First-principles data

SiN$_2$ [Pa$\bar{3}$], substitutional Tl on the Si site (Tl$_{Si}$), substitution level 1/16 / DFT-r2SCAN / cell parameter a: 4.499 angstrom / avg. dopant–NN distance (6 neighbors): 2.153 angstrom / volume change per atom: 4.045 %